According to PBEsol, Ba2 O6 Sb1 V1 (space group No. 6) has a Fermi-level density of states of 0.195 states/eV per atom and a spin polarization P close to the Fermi level of 73.81 %.
According to LDA, H6 Pb2 Zn1 (space group No. 139) has a Fermi-level density of states of 0.146 states/eV per atom.
At the r²SCAN level, Ba1 Nb2 O6 Sr1 (space group No. 123) shows a Fermi-level density of states of 0.250 states/eV per atom.
At the LDA level, Co2 Ta1 (space group No. 227) shows a Fermi-level density of states of 1.736 states/eV per atom and a largest single-site spin moment (m_max) of 0.026 μB.
At the revPBE level, a freestanding sheet of S2 Se2 Sn1 Ti1 shows a Fermi-level density of states of 0.228 states/eV per atom.
At the LDA level, monoclinic NbTe2 (space group No. 12) (P = 6 GPa) shows a Fermi-level density of states of 0.395 states/eV per atom.
According to r²SCAN, alpha-Ti3Au (space group Pm-3m) has a Fermi-level density of states of 1.722 states/eV per atom, a G_Hill of 23.53 GPa, a VRH Young's modulus of 66.96 GPa, an elastic constant C11 of 180.3 GPa, an elastic constant C12 of 126.0 GPa and an elastic constant C44 of 21.38 GPa.
According to PW91, Ag1 Hg1 Pd2 (space group No. 12) ((010)-plane biaxial strain: +2%) has a Fermi-level density of states of 0.466 states/eV per atom and a mean magnitude of the group velocity on the Fermi surface of 6.404 10⁵ m/s.
According to r²SCAN, hcp Pt (space group P63/mmc) (remark: doubtful) has a Fermi-level density of states of 1.408 states/eV per atom.
At the vdW-DF-C09 level, Hg1 Mo4 Pb1 (space group No. 12) (P = 3 GPa) shows a Fermi-level density of states of 0.680 states/eV per atom.
At the revPBE level, ordered Si0.5Ge0.5 (space group No. 225) shows a Fermi-level density of states of 0.475 states/eV per atom and a mean magnitude of the group velocity on the Fermi surface of 13.85 10⁵ m/s.
At the rev-vdW-DF2 level, Si1 Te2 Ti1 (space group No. 25) (P = 1.5 GPa) shows a Fermi-level density of states of 0.526 states/eV per atom.
According to PBEsol, C1 Si2 (space group No. 12) ((100)-plane biaxial strain: -2.4%) has a Fermi-level density of states of 0.215 states/eV per atom.
According to BLYP, Lu1 Se1 (space group No. 194) has a Fermi-level density of states of 0.716 states/eV per atom and a mean magnitude of the group velocity on the Fermi surface of 4.329 10⁵ m/s.
At the WC level, Au1 Sn1 (space group No. 194) shows a Fermi-level density of states of 0.424 states/eV per atom.
At the PBE level, Pt3Cd4 (space group C2/m) (-1.5% biaxial strain in the (001) plane) shows a Fermi-level density of states of 0.412 states/eV per atom, a strain energy of 2.270 meV atom⁻¹ and a mean in-plane stress (negative in compression) of -1.162 GPa.
At the r2SCAN+rVV10 level, ReWS2Se2 (space group P-6m2) (+2% uniaxial strain along [1-100]) shows a Fermi-level density of states of 0.486 states/eV per atom.
According to PBE, TiSSe (space group P-3m1) has a Fermi-level density of states of 0.283 states/eV per atom.
According to PBEsol, Au1 Cu1 Pd1 (space group No. 10) (under +1.2% shear between [100] and [010]) has a Fermi-level density of states of 0.331 states/eV per atom, a strain energy of 0.537 meV atom⁻¹ and a τ of 0.974 GPa.
At the PBE+rVV10L level, N1 Zr3 (space group No. 167) ((0001)-plane biaxial strain: -1.5%) shows a Fermi-level density of states of 0.843 states/eV per atom.
According to LDA, S1 Se1 Sn1 (space group No. 186) has a Fermi-level density of states of 0.377 states/eV per atom.
At the r2SCAN+rVV10 level, Mo1 S1 Se3 Ta1 (space group No. 156) shows a Fermi-level density of states of 0.487 states/eV per atom.
According to PBE+D3(BJ), Se4 Sn1 Ta1 (space group No. 10) (under uniaxial strain of +1.5% in the [001] direction) has a Fermi-level density of states of 0.501 states/eV per atom, a strain energy of 1.638 meV atom⁻¹ and a uniaxial tensile stress (negative in compression) of 1.343 GPa.
At the PBEsol+SOC level, body-centered cubic W shows a Fermi-level density of states of 0.383 states/eV per atom and a mean magnitude of the group velocity on the Fermi surface of 8.096 10⁵ m/s.
At the PBE level, Ga2 Sr1 (space group No. 191) shows a Fermi-level density of states of 0.433 states/eV per atom and a mean magnitude of the group velocity on the Fermi surface of 5.652 10⁵ m/s.
According to revTPSS, Hf1 Nb1 O6 Pb2 (space group No. 123) (under uniaxial strain of +1% in the [001] direction) has a Fermi-level density of states of 0.389 states/eV per atom.
At the r2SCAN+rVV10 level, S2 V1 (space group No. 164) (+3.6% (0001) biaxial strain, out-of-plane dimension fixed) shows a Fermi-level density of states of 1.145 states/eV per atom, a mean magnitude of the group velocity on the Fermi surface of 2.246 10⁵ m/s, a strain energy of 26.46 meV atom⁻¹ and a mean in-plane stress (negative in compression) of 6.385 GPa.
At the PBEsol level, δ-TiN shows a Fermi-level density of states of 0.405 states/eV per atom and a mean magnitude of the group velocity on the Fermi surface of 7.391 10⁵ m/s.
According to AM05, N1 Nb1 (space group No. 225) has a Fermi-level density of states of 0.434 states/eV per atom, a mean magnitude of the group velocity on the Fermi surface of 8.923 10⁵ m/s and an energy relative to the P63/mmc phase of 167.6 meV atom⁻¹.
According to LDA, CoNi2Fe (space group P4/mmm) has a Fermi-level density of states of 0.926 states/eV per atom, a mean magnitude of the group velocity on the Fermi surface of 2.895 10⁵ m/s, a spin polarization P close to the Fermi level of -61.59 % and a largest single-site spin moment (m_max) of 2.662 μB.
According to SCAN, C1 Ge1 Pb2 (space group No. 160) has a Fermi-level density of states of 0.236 states/eV per atom and a mean magnitude of the group velocity on the Fermi surface of 8.465 10⁵ m/s.
According to AM05, C1 Hf1 N1 Zr1 (space group No. 187) has a Fermi-level density of states of 0.240 states/eV per atom.